With r2SCAN+rVV10, we obtain for the band of the antisymmetric W-F stretch of F bonded to W (mixed with the motion of the slab's own bonds; the higher in wavenumber of 2 such; 2 modes per cell) at the reacting site after the step O-SiMe3* + WF6 → O-WF5* + SiMe3F (earlier: SiMe3(NMe2) binds at O-H and loses NMe2 as HNMe2) on low-cristobalite SiO₂(101) (single-silanol coverage: 4.9 nm⁻²) (supercell cross-section 1.6 nm²) (remark: the product may have lower forms) a mean length of the stretching bonds of 1.849 Å and a Cartesian force constant between the bond's two atoms (along the bond) of 26.2 eV/Å².
With rev-vdW-DF2, we obtain for the band of the symmetric Si-O stretch of O bonded to C and Si (mixed with the O-C stretch of CH2 bonded to C and O; Ga-O stretch of O bonded to Ga and Si; one mode per cell) at the reacting site after the step O-H* + Si(OEt)4 → O-Si(OEt)3* + EtOH on OH-terminated amorphous InGaZnO₄ (6.9 OH nm⁻²) (supercell cross-section 1.2 nm²) (remark: one small patch, and a learned potential made the glass; the product may have lower forms) a mean length of the stretching bonds of 1.650 Å.
Calculations on the band of the antisymmetric Hf-O stretch of OH bonded to Hf (the lower in wavenumber of 2 such; one mode per cell) at the reacting site before the step O-H* + O-Hf(OH)3* → (O)2Hf(OH)2* + H2O (earlier: HfCl4 binds at O-H and loses Cl as HCl, then H2O replaces the grafted group's Cl with OH, releasing HCl (three times)) on (0001)-oriented α-Al₂O₃ with a hydroxylated surface (15.3 bridging OH sites/nm²) (supercell cross-section 1.4 nm²) with DFT-PBEsol yield a mean length of the stretching bonds of 2.027 Å.
Calculations on the band of the Si-H stretch of SiH bonded to Ge and two Si (one mode per cell) at the reacting site after the step AsH3(g) → AsH2* + H* (at two bonded surface atoms (bare Ge and bare Ge)) on Si(110) surface with all other sites capped by H (supercell cross-section 1.3 nm²) with DFT-PBEsol (remark: the product may have lower forms) yield a mean length of the stretching bonds of 1.509 Å.
With r2SCAN+rVV10, we obtain for the band of the Hf-N stretch of N bonded to two C and Hf (mixed with the rock of CH3 bonded to N; rock of CH3 bonded to C; one mode per cell) at the reacting site after the step N-H* + Hf(NEtMe)4 → N-Hf(NEtMe)3* + HNEtMe on AlN(10-10), with one NH2 on each top Al and one H on each top N (0.9 nm² cell) (remark: the product may have lower forms) a mean length of the stretching bonds of 2.097 Å.
Calculations on the band of the antisymmetric Sn-O stretch of O bonded to Hf and three Sn (the lower in wavenumber of 2 such; one mode per cell) at the reacting site after the step HfCl4 → HfCl3* + Cl* on uncovered rutile SnO₂(110) slab (supercell cross-section 1.3 nm²) with rev-vdW-DF2 (remark: the product may have lower forms) yield a mean length of the stretching bonds of 2.126 Å.
Calculations on the band of the symmetric Mo-O stretch of O bonded to Hf and Mo (one mode per cell) at the reacting site after the step O-H* + O-MoO2Cl* → (O)2MoO2* + HCl (earlier: MoO2Cl2 binds at O-H and loses Cl as HCl) on (1̄11) facet of monoclinic HfO₂ hydroxylated to 2.3 terminal and 2.3 bridging OH sites per nm² (supercell cross-section 1.3 nm²) with DFT-PBEsol (remark: other bonds also changed, which the equation doesn't show; the product may have lower forms) yield a mean length of the stretching bonds of 1.817 Å.
Calculations on the band of the N-H stretch of weakly hydrogen-bonded NH bonded to Hf and Si (one mode per cell) at the reacting site before the step N-Hf(NH2)(NMe2)2* + NH3 → N-Hf(NH2)2(NMe2)* + HNMe2 (earlier: Hf(NMe2)4 binds at N-H and loses NMe2 as HNMe2, then NH3 replaces the grafted group's NMe2 with NH2, releasing HNMe2) on β-phase Si₃N₄ (0001) surface with areal densities of 6.0 NH₂/nm² and 6.0 NH/nm² (supercell cross-section 1.5 nm²) with r2SCAN+rVV10 yield a mean length of the stretching bonds of 1.013 Å, a Cartesian force constant between the bond's two atoms (along the bond) of 41.5 eV/Å² and a hydrogen-bond length from H to N of 2.47 Å.
With rev-vdW-DF2, we obtain for the band of the Si-O stretch of OH bonded to Si (the lower in wavenumber of 2 such; 11 modes per cell) on 4H-SiC(0001), with one OH on each top Si atom (1.0 nm² cell) (remark: an idealized termination) a mean length of the stretching bonds of 1.670 Å.
Calculations on the band of the symmetric Mo-O stretch of OH bonded to three Mo (one mode per cell) at the reacting site before the step OH* → O* + H* (earlier: OH is adsorbed alone) on clean (110) surface of molybdenum (supercell cross-section 1.1 nm²) with r2SCAN+rVV10 yield a mean length of the stretching bonds of 2.177 Å and a Cartesian force constant between the bond's two atoms (along the bond) of 6.2 eV/Å².
With rev-vdW-DF2, we obtain for the band of the Hf-Cl stretch of Cl bonded to Hf (2 modes per cell) at the reacting site after the step HfCl4 → HfCl3* + Cl* on clean (111) surface of platinum (supercell cross-section 1.1 nm²) (remark: the product may have lower forms) a mean length of the stretching bonds of 2.339 Å.
Calculations on the band of the W-Cl stretch of Cl bonded to Ru and W (one mode per cell) at the reacting site after the step WCl4* → WCl3* + Cl* (earlier: WCl5 dissociates at its bond to Cl) on bare Ru(0001) (1.0 nm² cell) with rev-vdW-DF2 (remark: the product may have lower forms) yield a mean length of the stretching bonds of 2.341 Å.